Calculations on Na₂Cd₂IrO₆ (space group C2/m) with HSE06 yield a computed least direct gap of 1.62 eV. With HSE06, we obtain for SrPb₂MnCl₈ (space group P2/m) a computed least direct gap of 4.48 eV and a computed band gap with spin-orbit coupling of 3.79 eV. With HSE06, we obtain for scandium oxyfluoride (space group P2₁/c) a computed least direct gap of 6.58 eV and a computed band gap with spin-orbit coupling of 6.54 eV. With r²SCAN, we obtain for Bi₂CuNbO₆ (space group P2₁/c) a computed least direct gap of 1.72 eV and a computed band gap with spin-orbit coupling of 1.22 eV. Calculations on C₅H₈FNO₂ (space group P2₁2₁2₁) with HSE06 yield a computed least direct gap of 6.97 eV and a computed band gap with spin-orbit coupling of 6.97 eV.